DFT results

formula; space group; case; method; remark; surface energy σ [J/m2]
Ru-Rh compound RuRh3; I4/mmm, tetragonal; (100) surface, 7.5 Å film; r2SCAN+rVV10; doubtful: it includes the strain energy of another functional's geometry; 3.21
Au-In compound Au2In3; P6_3/mmc, hexagonal; (0001) surface, 13.2 Å film; mBEEF; -; 0.61
Mg-Sc-Cu-Ga compound MgScCu2Ga2; P-3m1, trigonal; (11-20) surface, 10.6 Å film; LDA; doubtful: it includes the strain energy of another functional's geometry; 1.56
YNiZn3; P21/m; (010) surface, 4.0 Å film; HSE06; doubtful: it includes the strain energy of another functional's geometry; 1.19
Au-Sn compound Au2Sn; I4/mmm, tetragonal; (101) surface, 10.2 Å film; HSE06; doubtful: it includes the strain energy of another functional's geometry; 0.67
LaOH(110) surface; F-43m, cubic; 11.9 Å film; HSE12s; doubtful: it includes the strain energy of another functional's geometry; 0.77
Y4HfN5 (yttrium hafnium nitride); I4/m, tetragonal; (110) surface, 10.7 Å film; HSE12s; doubtful: it includes the strain energy of another functional's geometry; 1.86
RbCrSe2; R3m; (11-20) surface, 7.6 Å film; SCAN+rVV10; doubtful: it includes the strain energy of another functional's geometry; 0.57
Hg2CdS2Se(010) surface; Cmc2_1, orthorhombic; 3.6 Å film; HSE06; -; 0.15
germanium dioxide(010) surface; Pna2_1, orthorhombic; 7.2 Å film; GGA-PBEsol; -; 1.47
SrRh2B2 (strontium rhodium boride); Fddd, orthorhombic; (010) surface, 7.0 Å film; HSE06; doubtful: it includes the strain energy of another functional's geometry; 1.65
Ti5MoZn4; P4/mmm; (110) surface, 4.5 Å film; r²SCAN; -; 1.99